Calculated properties

- Sc₃InAl₂N₆ (#12), neutral Sc vacancy (site 2 of 2), 36-atom host supercell, chemical potentials taken from the elemental phases: PBEsol (remark: doubtful) formation energy E_f 9.0 eV
- Ba₂Au₄AlGe₃ (#115), neutral Ge-on-Au antisite (site 3 of 3), 30-atom host supercell, chemical potentials taken from the elemental phases: PBEsol formation energy E_f 0.4 eV
- HfCo₃Al₂ (#164), neutral Hf vacancy, 36-atom host supercell, chemical potentials taken from the elemental phases: r2SCAN+rVV10 (remark: doubtful: it includes the strain energy of another functional's geometry) formation energy E_f 4.8 eV
- TiSn₃S₂Se₆ (#156), neutral Se-on-S antisite (site 2 of 2), 36-atom host supercell, chemical potentials taken from the elemental phases: r2SCAN+D3(BJ)-ATM (remark: doubtful: it includes the strain energy of another functional's geometry) formation energy E_f 0.2 eV
- Ta₂MoVS₈ (#25), neutral H interstitial, 24-atom host supercell, chemical potentials taken from the elemental phases: LDA (remark: doubtful: it includes the strain energy of another functional's geometry) formation energy E_f -0.7 eV
- K2NaAg3C6N6 (P-31m), neutral N vacancy, 36-atom cell, from the pure elements: r2SCAN+rVV10 formation energy E_f 5.6 eV
- Sr₂La₄Sn₃O₂ (#139), neutral Sr vacancy, 33-atom host supercell, chemical potentials taken from the elemental phases: r2SCAN formation energy E_f 3.5 eV
- Pb₆SnS₃Se₄ (#1), neutral Pb vacancy (site 2 of 6), 28-atom host supercell, chemical potentials taken from the elemental phases: MS-PBEl (remark: doubtful: it includes the strain energy of another functional's geometry) formation energy E_f 1.0 eV
- IrAgCu₂Al₄ (#156), neutral Al-on-Cu antisite (13-fold site), 32-atom host supercell, chemical potentials taken from the elemental phases: HSE06 (remark: doubtful: it includes the strain energy of another functional's geometry) formation energy E_f 0.3 eV
- Ti₂NbCo₃ (#74), neutral Co-on-Ti antisite (12-fold site), 24-atom host supercell, chemical potentials taken from the elemental phases: PBEsol formation energy E_f 1.2 eV
- 1T-PtSe2 (P-3m1), neutral Se-on-Pt antisite, 27-atom cell, Pt-rich: r2SCAN+D3(BJ) formation energy E_f 2.7 eV
- Mg2CdHg4Te7 (Cm), neutral Hg vacancy (site 1 of 4), 42-atom cell, from the pure elements: r2SCAN formation energy E_f 1.8 eV
- Sc₂SeS (#160), neutral C interstitial, 52-atom host supercell, chemical potentials taken from the elemental phases: AM05 (remark: doubtful: it includes the strain energy of another functional's geometry) formation energy E_f 3.0 eV
- HfPt₂NiSi₄ (#6), neutral Pt vacancy (10-fold site), 32-atom host supercell, chemical potentials taken from the elemental phases: optB88-vdW (remark: doubtful: it includes the strain energy of another functional's geometry) formation energy E_f 0.7 eV
- Sr2FeO3F (I4mm), neutral O vacancy (next to 1 Fe), 28-atom cell, from the pure elements: r2SCAN+rVV10 (remark: doubtful: it includes the strain energy of another functional's geometry) formation energy E_f 5.4 eV
- SrAuAs (#187), neutral Au-on-As antisite, 24-atom host supercell, chemical potentials taken from the elemental phases: rMS-RPBEl (remark: doubtful: it includes the strain energy of another functional's geometry) formation energy E_f 1.0 eV
- Ga₄PAsSb₂ (#38), neutral Ga vacancy (next to 1 As, 1 P and 2 Sb), 32-atom host supercell, chemical potentials taken from the elemental phases: optPBE-vdW (remark: doubtful: it includes the strain energy of another functional's geometry) formation energy E_f 1.7 eV
- Zr₃C₂Sn MAX phase, neutral Zr vacancy (6-fold site), 36-atom host supercell, chemical potentials taken from the elemental phases: PBEsol formation energy E_f 7.7 eV
- ScZr₂InN (#123), neutral N vacancy, 30-atom host supercell, chemical potentials taken from the elemental phases: PBEsol formation energy E_f 4.3 eV
- W5Mo3 (P4/mmm), neutral W vacancy (site 1 of 3), 32-atom cell, Mo-rich: r2SCAN formation energy E_f 3.3 eV
- RbGeO₆I (#149), neutral Rb interstitial, 27-atom host supercell, chemical potentials taken from the elemental phases: r2SCAN+rVV10 formation energy E_f -0.9 eV
- Ga₇PAs₂Sb₄ (#44), neutral Sb vacancy (site 1 of 4), 28-atom host supercell, chemical potentials taken from the elemental phases: SevenNet-l3i5 (machine-learned potential) formation energy E_f 2.0 eV
- LaYGa₂Al₂ (#164), neutral La vacancy, 24-atom host supercell, chemical potentials taken from the elemental phases: PET-OMat-S (machine-learned potential) formation energy E_f 3.7 eV
- AlB₆N₇ (#5), neutral H interstitial, 56-atom host supercell, chemical potentials taken from the elemental phases: r2SCAN (remark: doubtful: the cell isn't fully relaxed) formation energy E_f 4.2 eV